crystal	symmetry	system	theory	remark	result
cubic strontium titanate	-	Cd on the Sr site (Cd_Sr)	DFT-HSE06	-	distance from the Cd atom to its nearest neighbour, O (charge +2) 2.26 Å; displacement of the Cd atom from the lattice site (charge +2) 0.35 Å; distance from the Cd atom to its nearest neighbour, O (charge 0) 2.34 Å; displacement of the Cd atom from the lattice site (charge 0) 0.30 Å
ferroelectric LiTaO3	R3c	Cd on Li's site	DFT-r2SCAN	this charge state isn't settled	distance from the Cd atom to its nearest neighbour, O (charge 0) 2.14 Å; displacement of the Cd atom from the lattice site (charge 0) 0.20 Å
normal spinel magnesium aluminate	-	Cd on the Al site (Cd_Al)	DFT-r2SCAN	-	distance from the Cd atom to its nearest neighbour, O (charge 0) 2.12 Å; displacement of the Cd atom from the lattice site (charge 0) 0.00 Å
ordered inverse spinel zinc orthostannate	P4_122	Cd on the Zn site (Cd_Zn), substitutional on Wyckoff letter c (multiplicity 4), oxygen coordination number 4, mean neighbour distance 1.99 Å	DFT-r2SCAN	-	distance from the Cd atom to its nearest neighbour, O (charge 0) 2.13 Å; displacement of the Cd atom from the lattice site (charge 0) 0.02 Å
tetragonal barium titanate	P4mm	Cd on the Ti site (Cd_Ti)	DFT-r2SCAN	the perfect host is probably unstable at 0 K	distance from the Cd atom to its nearest neighbour, O (charge 0) 2.15 Å; displacement of the Cd atom from the lattice site (charge 0) 0.10 Å
tetragonal PbTiO3	P4mm	Cd on Pb's site	DD-RSH-CAM	-	distance from the Cd atom to its nearest neighbour, O (charge 0) 2.36 Å; displacement of the Cd atom from the lattice site (charge 0) 0.18 Å